Calculated properties

When Sr$_{2}$PdAl$_{4}$Si$_{3}$ (space group P$\bar{4}$m2) is calculated with DFT-r2SCAN, the modulus of the palladium nuclear quadrupole coupling e²Qq/h is 124 MHz and the highest Pd NQR frequency is 37.1 MHz.